OH-functionalized Si(111) surface with one group bonded to each top-layer Si, band of the rock of CH3 bonded to Si (mixed with the antisymmetric Si-C stretch of CH3 bonded to Si; the 2nd highest in wavenumber of 3 such; 2 modes per cell) at the reacting site after the step O-H* + SiMe3(NMe2) → O-SiMe3* + HNMe2, 1.2 nm² cell / r2SCAN+rVV10 (remark: an idealized termination; the product may have lower forms) / relative contribution of the named vibration to the band: 59 %
clean α-Al2O3(0001) surface, band of the antisymmetric Al-O stretch of O bonded to three Al and Mo (mixed with the Al-F stretch of F bonded to Al and Mo; the lower in wavenumber of 2 such; one mode per cell) at the reacting site after the step MoF6 → MoF5* + F*, 1.4 nm² cell / r2SCAN+rVV10 (remark: the product may have lower forms; less sure, as it couples to atoms that were held) / relative contribution of the named vibration to the band: 66 %
SiO2 (amorphous, surface OH: 4.1 nm⁻²), band of the bend of OH bonded to Si (mixed with the motion of the slab's own bonds; one mode per cell) at the reacting site after the step O-H* + (O)2HfCl2* → (O)3HfCl* + HCl (earlier: HfCl4 binds at O-H and loses Cl as HCl, then the grafted group loses Cl as HCl to another O-H), 1.5 nm² cell / r2SCAN+rVV10 (remark: one small patch, and a learned potential made the glass; the product may have lower forms; less sure, as it couples to atoms that were held) / relative contribution of the named vibration to the band: 68 %
β-Si3N4(0001) with surface densities of 6.0 nm⁻² for NH2 and 6.0 nm⁻² for NH, band of the Hf-N stretch of NH2 bonded to Hf (mixed with the motion of the slab's own bonds; one mode per cell) at the reacting site after the step N-H* + N-Hf(NH2)3* → (N)2Hf(NH2)2* + NH3 (earlier: HfCl4 binds at N-H and loses Cl as HCl, then NH3 replaces the grafted group's Cl with NH2, releasing HCl (three times)), 1.5 nm² cell / r2SCAN+rVV10 (remark: the product may have lower forms; less sure, as it couples to atoms that were held) / relative contribution of the named vibration to the band: 51 %
hydroxylated m-ZrO2(-111) (4.5 μ-OH per nm²), band of the Hf-Cl stretch of Cl bonded to Hf (one mode per cell) at the reacting site before the step O-H* + O-HfCl3* → (O)2HfCl2* + HCl (earlier: HfCl4 binds at O-H and loses Cl as HCl), 1.3 nm² cell / r2SCAN+rVV10 (remark: less sure, as it couples to atoms that were held) / relative contribution of the named vibration to the band: 60 %
bare Rh(111), band of the antisymmetric deformation of CH3 bonded to Al and Rh (mixed with the antisymmetric deformation of CH3 bonded to Al; the higher in wavenumber of 2 such; one mode per cell) at the reacting site before the step Cl* + AlMe2* → AlMe2Cl (earlier: AlMe2Cl monomer dissociates at its bond to Cl), 1.0 nm² cell / r2SCAN+rVV10 / relative contribution of the named vibration to the band: 55 %
Ru(0001), with a quarter layer of O in hcp hollows (2×2), band of the bend of CH bonded to two C and Ru (mixed with the C-C stretch of CH bonded to two C and Ru; the 3rd highest in wavenumber of 5 such; 6 modes per cell) at the reacting site after the step RuCp2 → C10H9Ru* + H* (RuCp2 dissociates at a C-H bond of a ring), 1.0 nm² cell / r2SCAN+rVV10 (remark: the product may have lower forms) / relative contribution of the named vibration to the band: 63 %
hydroxylated (-111)-oriented monoclinic HfO2 surface with 2.3 × 10¹⁴ terminal and 2.3 × 10¹⁴ bridging OH per cm², band of the skeletal bend at Mo bonded to Cl and four O (mixed with the skeletal bend at Hf bonded to seven O; one mode per cell) at the reacting site after the step O-H* + MoO2Cl2 → O-MoO2Cl* + HCl, 1.3 nm² cell / r2SCAN+rVV10 (remark: the product may have lower forms; less sure, as it couples to atoms that were held) / relative contribution of the named vibration to the band: 55 %
Mo(110)-(2×1)-O with O in threefold hollows at half-monolayer coverage, band of the rock of CH3 bonded to N (the highest in wavenumber of 4 such; one mode per cell) at the reacting site after the step SiMe3(NMe2) → SiMe3* + NMe2*, 1.1 nm² cell / r2SCAN+rVV10 (remark: the product may have lower forms) / relative contribution of the named vibration to the band: 74 %
GaN(0001), with NH2 on three in four of the top Ga atoms and NH3 on the rest, band of the torsion of NH2 bonded to Ga (mixed with the Ga-N stretch of NH2 bonded to Ga; the 2nd highest in wavenumber of 4 such; one mode per cell), 1.0 nm² cell / r2SCAN+rVV10 (remark: the slab has an unscreened polarization field) / relative contribution of the named vibration to the band: 58 %
amorphous InGaZnO4 with 6.9 OH per nm², band of the bend of OH bonded to Ga and Si (the higher in wavenumber of 2 such; one mode per cell) at the reacting site after the step O-SiH2(NHtBu)* + H2O → O-SiH2(OH)* + tBuNH2 (earlier: SiH2(NHtBu)2 binds at O-H and loses NHtBu as tBuNH2), 1.2 nm² cell / r2SCAN+rVV10 (remark: one small patch, and a learned potential made the glass; the product may have lower forms) / relative contribution of the named vibration to the band: 71 %